Simulation summary

When the gas-phase TaH3I2···BH3 adduct formed prior to ligand exchange to TaH4I and BH2I (multiplicity: singlet) is calculated with ωB97X-D3(BJ), the molar entropy at 298 K and 1 bar referenced to the isolated reactants is -157.7 J/(mol K), the Ta–B distance for the extra bond between the two reactants is 2.18 Å, the Mayer bond order of the additional Ta–B bond between the two reactants is 0.65, the Ta–H distance for the extra bond between the two reactants is 2.01 Å, the Mayer bond order of the additional Ta–H bond between the two reactants is 0.29 and the H–B distance for the extra bond between the two reactants is 1.27 Å.